Cd3HgSSeTe2 (Cm) by PET-OMAD-S (machine-learned potential) -> cell volume per atom 30.3 Å^3/atom
tetragonal Mg5CdZn2O8 (P4/mmm) by r²SCAN -> cell volume per atom 10.0 Å^3/atom
rhombohedral Ba3Ca3Bi2SbH3 (R32) by HSE03 -> cell volume per atom 29.2 Å^3/atom
cubic KAg3ZrSe4 (P-43m), under uniaxial strain of -0.8% in the [110] direction by PET-OMat-S (machine-learned potential) -> cell volume per atom 30.9 Å^3/atom